DFT results

When the (1 0 0) facet of tetragonal BaRhIrSn$_{2}$ intermetallic in I$\bar{4}$m2 (8.9 Å thick film) is calculated with PBEsol, the work function φ is 3.81 eV. We ran PBEsol on the (1 1 0) facet of cubic Fr$_{3}$Bi intermetallic in Fm$\bar{3}$m (6.6 Å thick film) and found that its work function φ is 2.05 eV.